{"formula": "rhombohedral GeTe", "xc": "PW91", "enthalpy of formation [eV/atom]": -0.10, "lab value": "formation enthalpy -33.4 kJ/mol (298 K)"}
{"formula": "Lu2TaNbO8", "sg": "P2", "xc": "rSCAN", "remark": "doubtful: it includes the strain energy of another functional's geometry", "enthalpy of formation [eV/atom]": -3.50}